Simulation summary

| Crystal | Symmetry | Case | Method | E_f [eV/atom] |
|---|---|---|---|---|
| monoclinic HfZrSi2O8 | No. 3 | - | MACE-MPA-0+D3(BJ) (machine-learned potential) | -3.13 |
| ScSbSeTe2 | - | sheet | PET-OMAD-S (machine-learned potential) | -0.72 |